Compound; Space group; Case; Method; Remark; Density of electronic states g(E) within roughly 0.2 eV on either side of the Fermi level [states/eV per atom]
ZrCl3; P63/mcm; +1% biaxial strain in the (11-20) plane; PBEsol; doubtful; 0.413